{"compound": "film of SnTe (110) [Fm-3m] on GaSb (110) [F-43m]", "method": "r²SCAN+rVV10", "ideal work of separation [J m⁻²]": 0.81, "shortest interfacial contact distance [angstrom]": 2.74, "interface dipole [eV]": -0.08}
{"compound": "platinum substitution for erbium at the Er3Si5(11-21)/Si(001) interface", "system": "1.69×10¹⁴ per cm²", "method": "HSE06", "remark": "another sort of site lies lower; an idealized interface; the same calculation in r2SCAN failed its lab check", "energy to transfer the dopant from the Er3Si5 interior to the interface [eV]": -0.48}
{"compound": "Pm-3m TiRu(111) on P-3m1 SrMg2Bi2(0001)", "method": "r²SCAN+rVV10", "remark": "this method failed a lab check: work of separation", "ideal work of separation [J m⁻²]": 2.59}
{"compound": "Y2In on SiGe(110)", "method": "r2SCAN", "interface energy per unit area [J m⁻²]": -0.94}
{"compound": "Sc3Si5 on top of O-terminated diamond (001)", "method": "r²SCAN with HSE06 band edges", "remark": "this method failed its lab check", "Schottky barrier Φ_n [eV]": 2.95, "Schottky barrier Φ_p [eV]": 2.34}
{"compound": "film of SrZrO3 (001) [Pnma] on Ni (110) [Fm-3m]", "method": "r²SCAN+rVV10", "remark": "it rests on a soft mode; an idealized interface; this method failed its lab check", "relaxed-ion A/C of the interface [m²/F]": -0.7, "interface contribution to EOT (relaxed ions) [angstrom]": -0.2}
{"compound": "P63/mmc BN(0001) on monolayer GaSe", "method": "r²SCAN+rVV10", "remark": "an idealized interface; this method failed its lab check", "relaxed-ion A/C of the interface [m²/F]": 8.4, "interface contribution to EOT (relaxed ions) [angstrom]": 2.9}
{"compound": "TlErS2 (0001) [R-3m] on a MgSiAs2 (110) [I-42d] substrate", "method": "r²SCAN+rVV10 with HSE06 band edges", "remark": "4f levels left out", "VBO (TlErS2 relative to MgSiAs2) [eV]": 1.01, "CBO (TlErS2 relative to MgSiAs2) [eV]": 1.06}
{"compound": "film of MgTiO3 (10-14) [R-3] on Bi4Si3O12 (110) [I-43d]", "method": "r²SCAN+rVV10", "ideal work of separation [J m⁻²]": 0.92, "shortest interfacial contact distance [angstrom]": 2.00, "interface dipole [eV]": 0.11}
{"compound": "film of Bi2OS2 (001) [P4/nmm] on BN (100) [F-43m]", "method": "r²SCAN+rVV10", "ideal work of separation [J m⁻²]": 0.57, "shortest interfacial contact distance [angstrom]": 1.93, "interface dipole [eV]": -0.72}
{"compound": "crystalline Ti on an amorphous Al2O3 substrate, with 7 O/nm² at the interface", "method": "r2SCAN", "remark": "a learned potential made the glass; this method failed its lab check", "effective work function [eV]": 3.539}
{"compound": "VGe2 on top of GaP (110)", "method": "r2SCAN", "interface energy per unit area [J m⁻²]": 1.08}
{"compound": "Zn in place of Ga at the interface of HfN(111) on GaN(0001)", "system": "0.71×10¹⁴ per cm²", "method": "r2SCAN", "remark": "another sort of site lies lower; an idealized interface; this method failed its lab check on Si and Ge", "change in the conduction-band Schottky barrier with dopant segregation (doped − undoped) [eV]": 0.21}
{"compound": "Pm-3m NiAl(110) on Pn-3m Ag2O(110)", "method": "r²SCAN+rVV10", "remark": "this method failed a lab check: work of separation", "ideal work of separation [J m⁻²]": 3.08}
{"compound": "film of CrB4 (100) [Pnnm] on RuSb2 (010) [Pnnm]", "method": "r²SCAN+rVV10", "shortest interfacial contact distance [angstrom]": 2.33, "interface dipole [eV]": -1.00}
{"compound": "Y substituting for Co at the CoSi2(001)/Si(001) interface with a half monolayer of Co", "system": "0.84×10¹⁴ per cm²", "method": "r2SCAN", "remark": "another sort of site lies lower; an idealized interface; this method failed its lab check", "change in the conduction-band Schottky barrier with dopant segregation (doped − undoped) [eV]": -0.31}
{"compound": "TiS2 (0001) [P-3m1] on a MgAl2Se4 (0001) [R-3m] substrate", "method": "r²SCAN+rVV10 with HSE06 band edges", "VBO (TiS2 relative to MgAl2Se4) [eV]": 0.08, "CBO (TiS2 relative to MgAl2Se4) [eV]": -1.27}
{"compound": "film of Mg3NF3 (100) [Pm-3m] on Si (100) [Fd-3m]", "method": "r²SCAN+rVV10", "shortest interfacial contact distance [angstrom]": 1.82, "interface dipole [eV]": -2.18}
{"compound": "In0.1875Al0.375Ga0.4375Sb/GaSb on GaSb(001)", "method": "HSE06 with spin–orbit coupling", "CBO (GaSb relative to In0.1875Al0.375Ga0.4375Sb) [eV]": -0.280, "VBO (In0.1875Al0.375Ga0.4375Sb relative to GaSb) [eV]": -0.101, "computed band gap of In0.1875Al0.375Ga0.4375Sb [eV]": 0.969, "computed band gap of GaSb [eV]": 0.589}
{"compound": "crystalline W3Cr on an amorphous Al2O3 substrate, with 7 O/nm² at the interface", "method": "r2SCAN", "remark": "a learned potential made the glass; this method failed its lab check", "effective work function [eV]": 4.651}
{"compound": "amorphous Hf0.8Zr0.2O1.22N0.52/GaN gate stack", "method": "r2SCAN", "remark": "a learned potential made the glass", "ρ (insulator) [g/cm3]": 8.613, "ion-clamped dielectric constant of the insulator": 5.114}
{"compound": "film of YPd3 (111) [Pm-3m] on Na2O (111) [Fm-3m]", "method": "r²SCAN+rVV10", "remark": "this method failed a lab check: work of separation", "ideal work of separation [J m⁻²]": 0.97}
{"compound": "MgAl2Se4 (0001) [R-3m] on an YF3 (101) [Pnma] substrate", "method": "r²SCAN+rVV10 with HSE06 band edges", "VBO (MgAl2Se4 relative to YF3) [eV]": 5.13, "CBO (MgAl2Se4 relative to YF3) [eV]": -3.22}
{"compound": "interface of AlSb with Al0.125Ga0.875Sb on a (001) InAs substrate", "method": "HSE06 with spin–orbit coupling", "CBO (Al0.125Ga0.875Sb relative to AlSb) [eV]": -0.295, "VBO (AlSb relative to Al0.125Ga0.875Sb) [eV]": -0.392, "computed band gap of AlSb [eV]": 1.419, "computed band gap of Al0.125Ga0.875Sb [eV]": 0.733}
{"compound": "SrSi on top of 4H-SiC (0001)", "method": "r2SCAN", "interface energy per unit area [J m⁻²]": 1.85}
{"compound": "C2/c BiO2(100) on Fm-3m Rb2Se(110)", "method": "r²SCAN+rVV10 with HSE06 band edges", "VBO (BiO2 relative to Rb2Se) [eV]": -1.86, "CBO (BiO2 relative to Rb2Se) [eV]": -2.18}
{"compound": "Ir(001) on Li2SiO3(100) (lithium metasilicate structure)", "method": "r²SCAN+rVV10", "remark": "this method failed a lab check: a work of adhesion's change between two substrates", "ideal work of separation [J m⁻²]": 0.79, "effective work of adhesion min(W_sep, 2γ_metal) [J m⁻²]": 0.79, "wetting angle [degrees]": 141}
{"compound": "Ni3Be on amorphous Al2O3", "method": "r²SCAN with HSE06 band edges", "remark": "a learned potential made the glass; doubtful", "Schottky barrier Φ_p [eV]": 3.889}
{"compound": "interface of GaAs with In0.75Ga0.25P on a (001) GaAs substrate", "method": "HSE06 with spin–orbit coupling", "CBO (In0.75Ga0.25P relative to GaAs) [eV]": -0.055, "VBO (GaAs relative to In0.75Ga0.25P) [eV]": 0.366, "computed band gap of GaAs [eV]": 1.304, "computed band gap of In0.75Ga0.25P [eV]": 1.615}
{"compound": "film of AlInP2 (100) [P-4m2] [zincblende (110)] on CaMg2Bi2 (0001) [P-3m1]", "method": "r²SCAN+rVV10", "ideal work of separation [J m⁻²]": 0.92, "shortest interfacial contact distance [angstrom]": 2.46, "interface dipole [eV]": 1.23}
{"compound": "P63/mmc La(0001) on Pa-3 ZnSe2(100)", "method": "r²SCAN+rVV10", "shortest interfacial contact distance [angstrom]": 2.96, "interface dipole [eV]": -0.74}
{"compound": "crystalline IrNb on an amorphous HfSiO4 substrate, with 4.5 O/nm² at the interface", "method": "r²SCAN with HSE06 band edges", "remark": "a learned potential made the glass; doubtful", "Schottky barrier Φ_p [eV]": 3.994}